Relaxed structures from a DFT study of Sb on As's site at the Ga core of the 30° Shockley partial in GaAs (F-43m)

They can include metastable forms and reference structures, such as a clean host or a free molecule. Learned potentials proposed many of the starting structures, and made any amorphous part.

The defect in the dipole's cell (As287Ga288Sb, charge +2), relaxed in r2SCAN:
576
Lattice="21.4436 -19.6645 0.9696 20.3312 19.6645 -0.8532 0 0 16.0337" pbc="T T T"
As 12.493 9.395 -0.355
Ga 28.72 10.228 -0.288
As 17.196 6.13 -0.181
Ga 26.447 6.951 -0.186
As 19.485 9.396 -0.167
As 26.422 9.397 -0.204
Ga 14.827 10.205 -0.239
Ga 21.8 10.211 -0.158
As 14.85 12.669 -0.222
Ga 24.11 13.481 -0.156
As 21.911 2.853 -0.058
Ga 17.262 3.68 -0.111
Ga 24.208 3.677 -0.073
As 24.148 6.127 -0.141
Ga 19.513 6.943 -0.146
As 21.801 12.665 -0.131
Ga 17.18 13.486 -0.147
As 17.241 15.948 -0.072
As 24.133 15.934 -0.087
Ga 19.574 16.784 -0.041
As 12.972 -0.456 0.143
As 19.731 -0.414 0.074
Ga 15.218 0.413 0.059
Ga 22.031 0.403 0.06
Ga 12.989 -2.916 0.287
Ga 26.848 -2.874 0.269
As 29.274 -6.972 0.416
As 31.614 -3.661 0.434
Ga 10.728 -6.299 0.466
Ga 31.598 -6.135 0.512
As 10.757 -3.892 0.473
As 8.391 -7.005 0.59
Ga 6.097 -2.899 0.712
Ga 33.981 -2.946 0.805
As 6.136 -0.427 0.848
Ga 3.899 0.444 0.949
As 41.197 -0.415 1.07
Ga 38.906 0.428 1.127
Sb 34.073 -0.353 1.164
As 4.22 2.884 1.193
Ga 6.583 3.681 1.262
As 6.636 6.137 1.368
Ga 34.487 3.762 1.499
As 34.53 6.201 1.53
Ga 8.982 6.915 1.56
Ga 11.326 10.231 1.625
As 11.429 2.805 1.684
As 32.171 3.045 1.717
As 13.69 6.124 1.725
Ga 29.891 7.028 1.697
As 29.887 9.458 1.701
As 9.58 -0.621 1.76
Ga 13.744 3.669 1.802
As 27.614 6.149 1.811
Ga 16.017 6.939 1.807
As 16 9.395 1.778
As 22.957 9.394 1.844
Ga 18.323 10.212 1.834
Ga 25.264 10.21 1.809
As 25.259 12.659 1.831
As 18.435 2.857 1.919
As 25.372 2.859 1.937
Ga 20.744 3.674 1.935
Ga 27.658 3.698 1.895
As 20.678 6.125 1.868
Ga 22.987 6.942 1.864
As 18.336 12.67 1.859
Ga 20.656 13.49 1.882
Ga 23.022 16.777 1.944
As 29.974 -0.418 2.038
As 20.704 15.946 1.955
As 16.285 -0.413 2.119
As 23.205 -0.422 2.076
Ga 11.766 0.393 2.076
Ga 18.583 0.41 2.08
Ga 25.491 0.409 2.06
As 18.727 -16.776 2.188
Ga 21.046 -15.951 2.159
As 21.109 -13.497 2.242
As 21.042 -3.685 2.199
Ga 16.413 -2.864 2.22
Ga 23.351 -2.873 2.209
Ga 16.504 -12.651 2.304
Ga 23.431 -12.684 2.256
As 16.504 -10.206 2.33
As 23.449 -10.228 2.289
Ga 18.816 -9.396 2.287
Ga 25.773 -9.423 2.337
As 25.761 -6.965 2.316
As 18.79 -6.947 2.274
Ga 14.158 -6.148 2.35
Ga 21.102 -6.136 2.262
As 14.12 -3.698 2.307
As 28.043 -3.692 2.309
Ga 28.084 -6.153 2.392
Ga 9.554 -3.008 2.404
Ga 30.359 -2.839 2.353
Ga 32.041 0.724 2.447
As 30.447 -10.273 2.49
Ga 11.874 -9.423 2.466
As 11.862 -6.985 2.493
As 32.79 -6.957 2.547
Ga 7.23 -6.197 2.61
As 7.248 -3.754 2.662
Ga 7.489 0.412 2.739
Ga 35.136 -6.181 2.752
As 35.189 -3.725 2.815
Ga 37.537 -2.89 2.91
As 2.829 -0.423 2.956
Ga 0.548 0.425 3.004
As 37.787 -0.431 3.123
Ga 35.532 0.43 3.24
As 7.796 2.823 3.255
As 35.629 2.9 3.455
Ga 10.171 3.578 3.61
As 10.164 6.062 3.597
Ga 33.379 7.013 3.554
Ga 31.067 3.893 3.73
As 31.045 6.298 3.699
Ga 12.493 6.917 3.704
As 12.495 9.391 3.654
Ga 28.728 10.242 3.725
As 17.19 6.124 3.829
Ga 26.453 6.962 3.818
As 19.487 9.396 3.842
As 26.427 9.41 3.804
Ga 14.828 10.199 3.773
As 14.853 12.66 3.793
As 14.93 2.852 3.85
As 28.84 2.871 3.875
Ga 17.254 3.67 3.902
Ga 24.212 3.68 3.933
As 24.155 6.131 3.868
Ga 19.509 6.941 3.864
Ga 21.803 10.215 3.851
As 21.811 12.671 3.876
Ga 17.18 13.482 3.867
Ga 24.125 13.492 3.852
As 17.235 15.941 3.942
As 24.175 15.95 3.919
As 21.916 2.856 3.952
Ga 19.565 16.774 3.974
As 19.77 -0.416 4.081
As 26.607 -0.425 4.105
Ga 15.062 0.41 4.092
Ga 22.06 0.407 4.073
Ga 28.877 0.392 4.061
As 22.187 -16.78 4.154
Ga 24.517 -15.951 4.172
Ga 17.595 -15.933 4.214
As 17.581 -3.684 4.222
As 24.527 -3.695 4.236
Ga 19.882 -2.866 4.196
As 12.736 -0.434 4.199
As 17.648 -13.482 4.288
As 24.586 -13.498 4.263
Ga 19.962 -12.669 4.255
Ga 26.919 -12.69 4.331
As 19.969 -10.216 4.288
Ga 15.353 -9.396 4.346
Ga 22.286 -9.407 4.29
As 15.33 -6.952 4.338
As 22.265 -6.954 4.276
Ga 17.635 -6.133 4.281
Ga 24.584 -6.149 4.304
Ga 12.942 -2.881 4.299
Ga 26.839 -2.872 4.275
As 13.052 -10.222 4.433
As 26.95 -10.228 4.354
As 29.296 -6.943 4.417
As 31.656 -3.589 4.414
Ga 29.285 -9.42 4.465
Ga 10.669 -6.131 4.484
Ga 31.624 -6.082 4.507
As 10.636 -3.655 4.496
As 8.381 -6.98 4.603
Ga 6.165 -2.902 4.715
Ga 34.039 -2.854 4.812
As 6.408 -0.439 4.809
Ga 4.082 0.417 4.926
Ga 32.237 0.68 4.917
As 41.174 -0.426 5.102
As 34.369 -0.423 5.218
Ga 38.904 0.423 5.154
As 4.248 2.873 5.192
Ga 6.598 3.673 5.255
As 6.648 6.134 5.364
Ga 34.52 3.799 5.472
As 34.541 6.228 5.536
Ga 8.988 6.919 5.56
Ga 11.328 10.24 5.627
As 11.387 2.782 5.715
As 32.24 3.01 5.661
As 13.678 6.106 5.738
Ga 29.888 7.038 5.721
As 29.886 9.466 5.722
Ga 13.724 3.644 5.819
As 27.613 6.152 5.817
Ga 16.009 6.928 5.817
As 15.998 9.386 5.789
Ga 18.322 10.207 5.843
Ga 25.263 10.206 5.819
As 25.253 12.654 5.846
As 18.44 2.857 5.926
As 25.376 2.862 5.946
Ga 20.746 3.675 5.942
Ga 27.661 3.7 5.851
As 20.68 6.126 5.876
Ga 22.987 6.942 5.869
As 22.956 9.392 5.853
As 18.34 12.666 5.868
Ga 20.66 13.488 5.889
Ga 23.03 16.783 5.941
As 30.246 -0.347 6.015
As 20.712 15.945 5.959
As 16.307 -0.419 6.068
As 23.201 -0.419 6.109
Ga 18.597 0.41 6.057
Ga 25.486 0.412 6.095
As 18.731 -16.779 6.194
Ga 21.046 -15.945 6.169
As 21.045 -3.682 6.216
Ga 16.414 -2.868 6.214
Ga 23.355 -2.87 6.222
As 21.109 -13.492 6.25
Ga 23.43 -12.673 6.266
Ga 16.517 -12.642 6.307
As 16.509 -10.198 6.342
As 23.454 -10.218 6.297
Ga 18.82 -9.392 6.299
Ga 25.78 -9.41 6.346
As 18.792 -6.942 6.289
As 25.776 -6.95 6.322
Ga 14.163 -6.151 6.343
Ga 21.104 -6.134 6.275
As 14.121 -3.702 6.285
As 28.074 -3.666 6.304
Ga 30.392 -2.793 6.331
Ga 11.628 0.382 6.272
Ga 11.875 -9.426 6.435
As 11.865 -6.989 6.433
Ga 28.103 -6.132 6.392
As 30.451 -10.268 6.494
As 32.79 -6.944 6.546
Ga 7.224 -6.208 6.634
Ga 9.522 -3.005 6.621
As 7.223 -3.77 6.71
Ga 35.133 -6.171 6.753
As 35.191 -3.707 6.823
Ga 37.541 -2.886 6.926
As 2.866 -0.415 6.906
Ga 7.35 0.434 6.939
Ga 0.579 0.426 6.978
As 37.758 -0.424 7.15
Ga 35.501 0.466 7.193
As 9.516 -0.614 7.252
As 7.759 2.851 7.282
As 35.632 2.915 7.438
Ga 10.149 3.597 7.631
As 10.155 6.076 7.607
Ga 33.377 7.032 7.552
Ga 31.069 3.79 7.662
As 31.072 6.224 7.689
Ga 12.489 6.923 7.711
As 12.494 9.398 7.658
Ga 28.719 10.231 7.742
As 17.196 6.128 7.837
Ga 26.448 6.952 7.824
As 26.422 9.398 7.814
Ga 14.828 10.205 7.779
As 14.853 12.67 7.796
As 14.949 2.85 7.857
As 28.822 2.901 7.87
Ga 17.261 3.679 7.907
Ga 24.21 3.68 7.938
As 24.148 6.129 7.879
Ga 19.513 6.943 7.871
As 19.486 9.396 7.851
Ga 21.8 10.211 7.86
As 21.802 12.664 7.887
Ga 17.184 13.485 7.874
Ga 24.111 13.481 7.863
As 24.134 15.934 7.932
Ga 29.011 0.461 7.979
As 21.913 2.855 7.962
As 17.247 15.946 7.951
Ga 19.581 16.78 7.982
As 19.732 -0.412 8.099
As 26.725 -0.411 8.087
Ga 15.216 0.413 8.076
Ga 22.032 0.405 8.091
As 22.196 -16.78 8.157
Ga 24.527 -15.954 8.173
Ga 17.611 -15.936 8.219
As 17.566 -3.678 8.233
As 24.551 -3.681 8.242
Ga 19.871 -2.862 8.205
As 12.971 -0.456 8.161
As 17.652 -13.484 8.294
As 24.59 -13.499 8.263
Ga 19.965 -12.668 8.264
Ga 26.925 -12.7 8.333
As 19.976 -10.215 8.297
Ga 22.293 -9.402 8.299
As 15.316 -6.946 8.35
As 22.278 -6.947 8.284
Ga 17.624 -6.129 8.29
Ga 24.598 -6.138 8.31
Ga 12.988 -2.915 8.304
Ga 26.87 -2.865 8.273
As 13.03 -10.193 8.442
As 26.952 -10.235 8.36
Ga 15.344 -9.392 8.354
As 29.293 -6.948 8.424
As 31.636 -3.608 8.414
Ga 29.284 -9.426 8.472
Ga 10.728 -6.298 8.484
Ga 31.621 -6.101 8.516
As 10.756 -3.891 8.49
As 8.39 -7.002 8.615
Ga 6.098 -2.899 8.73
Ga 33.999 -2.899 8.814
As 6.14 -0.426 8.868
Ga 3.905 0.444 8.971
As 34.279 -0.426 9.131
As 41.211 -0.42 9.103
Ga 38.925 0.424 9.157
As 4.222 2.885 9.211
Ga 6.585 3.683 9.279
As 6.638 6.139 9.384
Ga 34.552 3.799 9.469
As 34.538 6.226 9.531
Ga 32.22 0.671 9.592
Ga 8.983 6.918 9.576
Ga 11.327 10.233 9.637
As 11.428 2.805 9.7
As 32.235 3.05 9.686
As 13.689 6.124 9.741
Ga 29.907 6.999 9.712
As 29.894 9.437 9.724
As 9.581 -0.621 9.777
Ga 13.743 3.669 9.818
As 27.618 6.152 9.824
Ga 16.017 6.938 9.823
As 16.001 9.393 9.794
Ga 25.263 10.21 9.826
As 25.259 12.659 9.85
As 18.433 2.857 9.936
As 25.378 2.859 9.949
Ga 20.741 3.676 9.95
Ga 27.656 3.706 9.871
As 20.676 6.127 9.886
Ga 22.984 6.944 9.879
As 22.957 9.395 9.862
Ga 18.323 10.21 9.851
As 18.338 12.668 9.878
Ga 20.658 13.487 9.901
As 20.707 15.943 9.977
Ga 23.025 16.776 9.964
As 16.28 -0.414 10.136
As 23.239 -0.416 10.094
As 30.147 -0.407 10.084
Ga 11.766 0.394 10.093
Ga 18.576 0.41 10.098
Ga 25.54 0.411 10.071
As 18.738 -16.779 10.203
Ga 21.056 -15.948 10.177
As 21.051 -3.68 10.216
Ga 16.411 -2.865 10.237
Ga 23.363 -2.868 10.224
As 21.112 -13.494 10.259
Ga 23.435 -12.679 10.273
Ga 16.519 -12.645 10.312
As 16.509 -10.202 10.344
As 23.455 -10.222 10.305
Ga 18.821 -9.392 10.303
As 25.775 -6.953 10.331
As 18.795 -6.943 10.29
Ga 21.108 -6.132 10.278
As 14.118 -3.699 10.324
As 28.071 -3.676 10.319
Ga 25.781 -9.415 10.352
Ga 14.157 -6.15 10.367
Ga 28.102 -6.144 10.404
Ga 9.554 -3.007 10.421
Ga 30.407 -2.869 10.371
As 30.448 -10.269 10.505
Ga 11.874 -9.425 10.48
As 11.861 -6.987 10.51
As 32.789 -6.951 10.557
Ga 7.23 -6.194 10.631
As 7.248 -3.752 10.682
Ga 35.13 -6.174 10.758
As 35.18 -3.703 10.827
Ga 7.492 0.413 10.757
Ga 37.533 -2.888 10.926
As 2.834 -0.425 10.978
Ga 0.556 0.425 11.029
As 37.717 -0.419 11.128
Ga 35.455 0.48 11.157
As 7.797 2.824 11.272
As 35.624 2.923 11.452
Ga 10.171 3.578 11.626
As 10.164 6.062 11.613
Ga 33.387 7.005 11.564
Ga 31.043 3.794 11.726
As 31.072 6.22 11.706
Ga 12.492 6.917 11.719
As 12.493 9.392 11.668
Ga 28.731 10.235 11.739
As 17.189 6.124 11.846
Ga 26.451 6.962 11.832
As 26.428 9.408 11.82
Ga 14.826 10.2 11.784
As 14.848 12.664 11.8
As 14.928 2.852 11.867
As 28.804 2.895 11.893
Ga 17.253 3.67 11.919
Ga 24.21 3.682 11.943
As 24.153 6.132 11.882
Ga 19.508 6.941 11.881
As 19.486 9.396 11.86
Ga 21.802 10.214 11.869
As 21.812 12.67 11.895
Ga 17.177 13.485 11.881
Ga 24.126 13.491 11.87
As 24.177 15.949 11.938
As 21.916 2.856 11.964
As 17.227 15.946 11.96
Ga 19.56 16.776 11.989
As 19.77 -0.416 12.091
As 26.693 -0.422 12.11
Ga 15.058 0.409 12.109
Ga 22.061 0.407 12.077
Ga 28.963 0.46 12.071
As 22.19 -16.78 12.174
Ga 24.52 -15.951 12.191
Ga 17.613 -15.935 12.226
As 17.581 -3.686 12.237
Ga 19.882 -2.867 12.21
As 12.734 -0.435 12.216
As 17.646 -13.483 12.304
As 24.586 -13.498 12.28
Ga 19.963 -12.668 12.271
Ga 26.919 -12.693 12.348
As 19.971 -10.215 12.304
Ga 22.29 -9.404 12.306
As 22.272 -6.949 12.291
Ga 17.634 -6.136 12.296
Ga 24.593 -6.144 12.319
As 24.543 -3.686 12.25
Ga 12.941 -2.882 12.316
Ga 26.863 -2.877 12.291
As 13.048 -10.23 12.447
As 26.948 -10.231 12.371
Ga 15.352 -9.402 12.361
As 15.329 -6.957 12.354
As 29.29 -6.951 12.437
As 31.641 -3.625 12.449
Ga 29.282 -9.428 12.483
Ga 10.669 -6.134 12.502
Ga 31.622 -6.118 12.533
As 10.636 -3.658 12.514
As 8.382 -6.986 12.619
Ga 6.166 -2.9 12.733
Ga 34.005 -2.894 12.831
As 6.412 -0.438 12.827
Ga 4.087 0.417 12.944
As 34.275 -0.416 13.122
As 41.145 -0.423 13.108
Ga 38.867 0.429 13.165
As 4.249 2.872 13.21
Ga 6.598 3.671 13.273
As 6.646 6.131 13.381
Ga 34.542 3.807 13.497
As 34.534 6.232 13.555
Ga 8.987 6.915 13.577
Ga 11.326 10.227 13.647
Ga 32.223 0.663 13.715
As 11.387 2.782 13.732
As 32.229 3.048 13.731
Ga 29.899 7.007 13.726
As 29.891 9.442 13.725
Ga 13.724 3.645 13.836
As 13.677 6.107 13.755
As 27.611 6.156 13.832
Ga 16.008 6.93 13.833
As 15.996 9.389 13.803
Ga 25.262 10.205 13.835
As 18.44 2.857 13.941
Ga 27.638 3.712 13.899
As 20.679 6.125 13.892
Ga 22.986 6.941 13.886
As 22.956 9.391 13.869
Ga 18.32 10.208 13.858
As 18.336 12.667 13.882
As 25.254 12.652 13.863
Ga 20.657 13.489 13.904
As 25.363 2.858 13.956
Ga 20.746 3.674 13.956
As 20.709 15.947 13.974
Ga 23.027 16.784 13.956
As 16.306 -0.42 14.082
As 23.202 -0.422 14.103
As 30.136 -0.42 14.12
Ga 18.596 0.409 14.068
Ga 25.488 0.408 14.083
As 18.725 -16.777 14.215
Ga 21.045 -15.947 14.186
As 21.045 -3.684 14.229
Ga 16.413 -2.87 14.23
Ga 23.355 -2.872 14.234
As 21.105 -13.493 14.268
Ga 23.427 -12.676 14.282
Ga 16.517 -12.644 14.327
As 23.45 -10.221 14.314
Ga 18.819 -9.394 14.315
As 25.768 -6.958 14.341
As 18.791 -6.944 14.304
Ga 21.103 -6.136 14.29
As 14.121 -3.705 14.301
As 28.059 -3.684 14.335
Ga 11.628 0.382 14.29
As 16.506 -10.201 14.359
Ga 25.776 -9.417 14.364
As 11.864 -6.997 14.45
Ga 14.162 -6.155 14.36
Ga 28.095 -6.152 14.417
Ga 30.395 -2.888 14.4
As 30.447 -10.274 14.513
Ga 11.875 -9.435 14.454
As 32.784 -6.961 14.574
Ga 7.224 -6.208 14.648
Ga 9.522 -3.005 14.638
As 7.223 -3.771 14.726
Ga 35.128 -6.184 14.763
As 35.173 -3.723 14.838
Ga 37.519 -2.888 14.941
As 2.857 -0.414 14.915
Ga 0.566 0.425 14.984
Ga 7.351 0.434 14.956
As 37.704 -0.42 15.147
Ga 35.455 0.511 15.162
As 9.517 -0.614 15.269
As 7.759 2.851 15.3
As 35.624 2.943 15.47
Ga 10.15 3.596 15.649
As 10.155 6.074 15.625
Ga 33.372 7.02 15.59
As 31.059 6.229 15.715
Ga 12.489 6.921 15.729
Ga 31.033 3.8 15.772
As 14.95 2.85 15.873
As 28.789 2.897 15.898
As 26.643 -0.423 16.096
Ga 28.901 0.458 16.063
As 22.19 -16.782 16.173
Ga 24.523 -15.957 16.189
Ga 17.607 -15.924 16.239
As 17.565 -3.68 16.248
Ga 19.869 -2.864 16.219
As 17.648 -13.476 16.317
As 24.585 -13.504 16.28
Ga 19.963 -12.666 16.283
Ga 26.92 -12.708 16.35
As 19.972 -10.215 16.314
Ga 22.289 -9.406 16.317
As 22.27 -6.953 16.3
Ga 17.623 -6.132 16.307
Ga 24.588 -6.146 16.33
As 24.534 -3.691 16.259
As 26.943 -10.246 16.378
Ga 15.341 -9.396 16.373
As 15.314 -6.949 16.366
As 13.028 -10.202 16.462
Ga 29.274 -9.443 16.492
